r2SCAN run on Σ25 (710)[001] symmetric tilt grain boundary in β-Sn (remark: not checked against measurements; r2SCAN puts another bulk phase lower; a lower structure may exist; may depend on the cell's size; the boundary is a wide layer) finished: work of separation to the crystal's plain, relaxed faces = 0.68 J/m²
PBEsol run on S substituting for Al at the (101)[010] symmetric tilt grain boundary in θ-CuAl2, one solute atom per 0.92 nm² (remark: not checked against measurements; a lower structure of the clean boundary exists) finished: Rice-Wang change in the work of separation per solute atom (negative if embrittling) (solute left where the cleavage finds it) = -0.61 eV